First-principles data

HSE06 run on AlN, Hg(Al) center, charge +1, spin 1, about Cs symmetry, nucleus: Al with 4 N at 1.87 to 1.89 Å, 1.89 Å from the atom with the most spin, mean of 2 alike (remark: the isotropic part lacks core polarization) finished: smallest-magnitude principal value of the ²⁷Al hyperfine tensor = -11.3 MHz, principal ²⁷Al hyperfine coupling of second-largest magnitude = -12.5 MHz, largest-magnitude principal value of the ²⁷Al hyperfine tensor = -12.7 MHz
PBEsol run on Ba-doped antipolar orthorhombic Pbca Hf0.5Zr0.5O2 with 3.12% Ba on the cation sites and 1.56% charge-compensating O vacancies on the O sites, lattice-matched to the polar phase's (111) plane under +1% biaxial strain, own minimum-energy orientation, cation disorder from a single Zr16Hf15BaO63 SQS (remark: not checked against measurements) finished: smallest pseudocubic lattice constant = 5.050 Å, intermediate edge length of the pseudocubic cell = 5.110 Å, longest edge of the pseudocubic cell = 5.281 Å
r2SCAN run on amorphous In-Ga-Zn oxide (In:Ga:Zn = 3:2:1), Zn atom (bonded to 4 O at 1.92 to 2.14 Å), defect-free, quenched sample 3 (remark: such values missed their lab check; a learned potential made the glass) finished: ⁶⁷Zn quadrupole coupling constant (C_Q) = 24.6 MHz, electric field gradient asymmetry parameter = 0.52
r²SCAN + T-matrix and Boltzmann transport run on zinc-blende GeSi, F(i) center, ordered model, q = +1, n_def = 1×10²⁰ cm⁻³, without phonon-carrier scattering (remark: this method missed its lab check on dopants that give free carriers; the real, disordered material conducts heat much less well; rough, as an atom is too loosely held to be harmonic; its structure depends on the supercell's size) finished: average inverse phonon lifetime due to defects at 0.5 THz = 1.9 ns⁻¹, average inverse phonon lifetime due to defects at 1 THz = 0.40 ns⁻¹, average inverse phonon lifetime due to defects at 1.5 THz = 40 ns⁻¹, average inverse phonon lifetime due to defects at 2 THz = 5.0 ns⁻¹, average inverse phonon lifetime due to defects at 3 THz = 43 ns⁻¹, average inverse phonon lifetime due to defects at 4 THz = 61 ns⁻¹